Crystal & System & Theory & Remark & Energy change from the bare film (per H2O taken up, negative if favorable) [eV] \\
\hline
a free-standing (110) film of 8 cation layers cut from cubic (Fm-3m) HfO2 & with 3 H2O taken up on each face per 36 Å² cell & LDA on r2SCAN+rVV10 geometries & the same calculation in r2SCAN+rVV10 missed its lab check; the film left that phase as it relaxed, and what it became depends on the search; rough, as the bare film leaves this phase & -1.921 \\
a free-standing (112) film of 8 cation layers cut from tetragonal (P42/nmc) Hf0.5Zr0.5O2 & indexed on a 3.6 × 3.6 × 5.2 Å cell, Hf and Zr in alternate planes, with 4 H2O taken up on each face per 37 Å² cell & r2SCAN on r2SCAN+rVV10 geometries & the same calculation in r2SCAN+rVV10 missed its lab check; it may have no barrier to the lower form; rough, as the bare film leaves this phase; only metastable & -1.228 \\